First-principles data

* MoZrSe4 (No. 187), -1% biaxial strain in the (0001) plane: rev-vdW-DF2 volume 22.4 Å³ per atom
* L21 AlTaRu2: PBE volume 14.8 Å³ per atom